Computed values

- a-InGaZnO4 obtained at a quenching rate of 270 K ps⁻¹, O atom (bonded to 2 Ga and 1 Zn at 1.83 to 2.07 Å), defect-free, melt-quenched sample 8: LAK on r²SCAN geometries (remark: such values missed their lab check; a learned potential made the glass) ¹⁷O QCC (C_Q) 3.14 MHz